First-principles data

the gas-phase dissociative electron attachment e⁻ + Ru(MeCp)(NH2) → Ru(NH2)⁻ + MeCp
functional: B2GP-PLYP-D3(BJ)//ωB97X-D3(BJ)
remark: not checked against measurements; a ground state's spin is unsure
reaction threshold energy from thermochemistry at 0 K: 4.15 eV

single Al atom adsorbed on the bcc W(100) surface in each periodic cell, cell cross-section parallel to the surface: 161 Å²
functional: LAK + Boltzmann transport
remark: the same calculation in r2SCAN missed its lab check; the bare face reconstructs in this cell
diffuse scattering fraction 1 - p (0 for specular scattering): 0.618
surface-scattering contribution to the resistivity–thickness product per surface, thick-film limit: 14.17 μΩ cm nm
non-specular (diffuse) scattering cross section per defect: 41.2 Å²
Δ(ρd) at 1 defect/nm², relative to the clean surface: 9.45 μΩ cm nm

GaN (gallium nitride), tungsten replacing gallium (WGa), total magnetic moment 0 μB for q = +3 and 1 μB for q = +2
functional: r2SCAN
remark: from an extrapolated curve; such barriers missed their lab check, and real ones can be far lower
classical e⁻ capture barrier (CCD curve crossing, q_initial = +3): 0.28 eV

electron-attachment-induced cleavage of vapor-phase GeF(OH) into neutral Ge(OH) and the atomic fluorine anion
functional: CCSD(T)//ωB97X-D3(BJ)
remark: not checked against measurements
reaction threshold energy from thermochemistry at 0 K: 2.34 eV

CH₃CH₂I adsorbed on Mo(110) already carrying 2.7 CH₂CHCH₂ adsorbates per square nanometre, A = 1.12 nm²
functional: RPBE//rev-vdW-DF2
remark: the same calculation in rev-vdW-DF2 missed its lab check on clean surfaces
adsorption energy ΔE_ads (exothermic negative): -0.14 eV
shift in adsorption energy vs. the clean surface (positive if weaker): 0.41 eV

the aqueous cleavage of the Ge-Ge bond of GeF3-GeH3 (a cluster model of germanium) by OH⁻, 3 further explicit waters, etchant at 1 mol/L, associative path
functional: PBE0-D3(BJ)/SMD//B3LYP-D4
remark: this method missed its lab check; the change with temperature is unreliable; ωB97M-V's barriers for Ge and SiGe are far above those from measured etch rates
log10 of the reaction rate per bond in 1/s from the Eyring equation at 80 °C with 1 M etchant: -7.1

niobium tin carbide MAX phase
functional: HSE06
remark: not checked against measurements
Fermi surface area (both spin channels included): 25.9 Å⁻²
average carrier speed at the Fermi level: 8.12 ×10⁵ m/s
N(EF): 0.341 states/(eV atom)

clean Au(111) single-crystal surface, ordered monolayer of the alkyne C10H18 (R-C≡CH → RCC* + ½ H2, R = octyl)
functional: rev-vdW-DF2
remark: not checked against measurements; without the herringbone reconstruction; a small difference, which magnifies errors
reaction energy ΔEr per molecule inserted into the monolayer (from 3.92 to 4.58 molecules/nm², negative if downhill): -0.4 eV
reaction energy ΔEr per molecule inserted into the monolayer (from 4.58 to 5.49 molecules/nm², negative if downhill): -0.3 eV